Simulation summary

* monoclinic Ga₄In₂PSb₄As (Pm, No. 6): PBE enthalpy of mixing ΔH_mix from the Pm end members In₂Ga₄PAs₅ and In₂Ga₄PSb₅ 13.08 meV per atom